DFT results

| compound | case | functional | remark | infrared intensity I_⊥ (per cell, field perpendicular to the surface plane) [km/mol] |
|---|---|---|---|---|
| α-cristobalite SiO2(101) with a single-silanol density of 4.9 nm⁻² | band of the torsion of OH bonded to Si (mixed with the bend of SeH bonded to Hf; one mode per cell) at the reacting site after the step O-HfCl3* + H2Se → O-HfCl2(SeH)* + HCl (earlier: HfCl4 binds at O-H and loses Cl as HCl), cell area 1.6 nm² | rev-vdW-DF2 | not checked against measurements; the product may have lower forms; less sure, as it couples to atoms that were held | 1.0 |
| bare (110)-oriented Mo | band of the C-H stretch of CH3 bonded to two Mo and Pt (the highest in wavenumber of 3 such; one mode per cell) at the reacting site after the step Pt(MeCp)Me3 → Pt(MeCp)Me2* + Me*, cell area 1.1 nm² | GGA-PBEsol | not checked against measurements; other bonds also changed, which the equation doesn't show; the product may have lower forms | 0.5 |
| Si(100)-(2×1):H,NH2 (one of each per dimer, NH2 at the same end of every dimer in a row) | band of the antisymmetric N-H stretch of NH2 bonded to Si (2 modes per cell) at the reacting site before the step N-H* + Hf(NEtMe)4 → N-Hf(NEtMe)3* + HNEtMe, cell area 1.2 nm² | GGA-PBEsol | not checked against measurements | 1.6 |
| HfO2(-111) (monoclinic, hydroxylated, terminal OH 2.3/nm², bridging OH 2.3/nm²) | band of the bend of OH bonded to two Hf (the lower in wavenumber of 2 such; 2 modes per cell) at the reacting site before the step O-H* + Si2Cl6 → O-Si(SiCl3)Cl2* + HCl (SiCl3 = trichlorosilyl), cell area 1.3 nm² | rev-vdW-DF2 | not checked against measurements | 49 |
| β-Si3N4(0001) with 6.0 NH2/nm² and 6.0 NH/nm² | band of the antisymmetric N-H stretch of weakly hydrogen-bonded NH2 bonded to Hf and Si (2 modes per cell) at the reacting site after the step N-HfCl3* + N2H4 → N-HfCl2(NHNH2)* + HCl (earlier: HfCl4 binds at N-H and loses Cl as HCl), cell area 1.5 nm² | r²SCAN+rVV10 | not checked against measurements; the product may have lower forms | 13 |
| (2×1) reconstruction of clean Ge(001) | band of the twist of SiH2 bonded to C and Ge (mixed with the rock of CH3 bonded to Si; one mode per cell) at the reacting site after the step SiH3CH3(g) → SiH2CH3* + H* (at the two atoms of one dimer (bare Ge and bare Ge)), cell area 2.6 nm² | GGA-PBEsol | not checked against measurements; the product may have lower forms | 0.0 |
| bare (0001)-oriented Ru | band of the skeletal bend at C bonded to two C and four Ru (mixed with the antisymmetric Ru-C stretch of C bonded to two C and four Ru; antisymmetric Ru-C stretch of CH bonded to two C and two Ru; one mode per cell) at the reacting site after the step RuCp2 → C10H9Ru* + H* (RuCp2 dissociates at a C-H bond of a ring), cell area 1.0 nm² | GGA-PBEsol | not checked against measurements; the product may have lower forms | 2.7 |
| amorphous InGaZnO4 with a surface OH density of 6.9 nm⁻² | band of the bend of OH bonded to Ga and Mo (the higher in wavenumber of 2 such; one mode per cell) at the reacting site after the step O-H* + MoO2Cl2 → O-MoO2Cl* + HCl, cell area 1.2 nm² | GGA-PBEsol | not checked against measurements; one small patch, and a learned potential made the glass; the product may have lower forms | 10 |
| surface-hydroxylated α-Al2O3(0001) with bridge-bonded OH at an areal density of 15.3 nm⁻² | band of the O-H stretch of weakly hydrogen-bonded OH bonded to two Al (the 2nd highest in wavenumber of 3 such; 2 modes per cell) at the reacting site after the step Ru(dmbd)(CO)3 → Ru(dmbd)(CO)2* + CO (dmbd = 2,3-dimethylbutadiene), cell area 1.4 nm² | r²SCAN+rVV10 | not checked against measurements; the product may have lower forms | 38 |